First-principles data

NbMoSe$_4$ [P$\bar{6}$m2, No. 187], W$_{\mathrm{Mo}}$ center, substituted fraction x = 1/4; SevenNet-l3i5 (machine-learned potential) (remark: doubtful: it includes the strain energy of another functional's geometry); ΔE$_{sub}$: 0.34 eV
HfZrSe2Te2 [P-3m1], Nb substituting for Hf, 1 in 4; PET-OMat-S (machine-learned potential) (remark: doubtful: it includes the strain energy of another functional's geometry); ΔE$_{sub}$: 1.25 eV
C15 Fe$_2$Lu [Fd$\bar{3}$m, No. 227], Mn$_{\mathrm{Fe}}$ center, substituted fraction x = 1/16; GGA-PBE; ΔE$_{sub}$: 0.32 eV
TiMoN2 [P-6m2], O substituting for N, 1 in 18; GGA-PBE (remark: doubtful: it includes the strain energy of another functional's geometry); ΔE$_{sub}$: -0.80 eV
ZrTiSi4 [F222], Sc substituting for Zr, 1 in 6; GGA-PBE; ΔE$_{sub}$: 0.58 eV
HfMoCN [P3m1], Na substituting for Hf, 1 in 9; PET-OMat-S (machine-learned potential); ΔE$_{sub}$: 3.16 eV
Zn$_5$CdO$_6$ [P3m1, No. 156], Cu$_{\mathrm{Zn}}$ center (site 2 of 5), substituted fraction x = 1/15; LDA (remark: doubtful: it includes the strain energy of another functional's geometry); ΔE$_{sub}$: 2.76 eV
WNbS$_4$ [R3m, No. 160], Fe$_{\mathrm{Nb}}$ center, substituted fraction x = 1/4; PET-OMat-S (machine-learned potential) (remark: doubtful: it includes the strain energy of another functional's geometry); ΔE$_{sub}$: 1.72 eV
GeSSe [P3m1, No. 156], Sb$_{\mathrm{Se}}$ center, substituted fraction x = 1/9; PBE+D3 (remark: doubtful: it includes the strain energy of another functional's geometry); ΔE$_{sub}$: -0.17 eV
alpha-cristobalite GeO$_2$, Si$_{\mathrm{Ge}}$ center, substituted fraction x = 1/8; PBE+D3 (remark: doubtful: it includes the strain energy of another functional's geometry); ΔE$_{sub}$: -3.27 eV
CoZn3O4 [Pm], B substituting for Zn (site 3 of 3), 1 in 12; GGA-PBE (remark: doubtful: it includes the strain energy of another functional's geometry); ΔE$_{sub}$: -0.50 eV
NbAlMg$_2$O$_6$ [R3, No. 146], Si$_{\mathrm{Al}}$ center, substituted fraction x = 1/4; LDA; ΔE$_{sub}$: 2.24 eV
Cu$_2$Sc [I4/mmm, No. 139], Ag$_{\mathrm{Cu}}$ center, substituted fraction x = 1/18; r²SCAN (remark: doubtful: it includes the strain energy of another functional's geometry); ΔE$_{sub}$: 0.13 eV
SnZrTe$_4$ [P$\bar{3}$m1, No. 164], Bi$_{\mathrm{Sn}}$ center, substituted fraction x = 1/4; rev-vdW-DF2 (remark: doubtful: it includes the strain energy of another functional's geometry); ΔE$_{sub}$: 0.32 eV
BiTe [P$\bar{3}$m1, No. 164], S$_{\mathrm{Te}}$ center (site 2 of 3), substituted fraction x = 1/18; PBE+D3(BJ) (remark: doubtful); ΔE$_{sub}$: -0.14 eV
Pd, Pt$_{\mathrm{Pd}}$ center, substituted fraction x = 1/27; r²SCAN (remark: doubtful: it includes the strain energy of another functional's geometry); ΔE$_{sub}$: -0.12 eV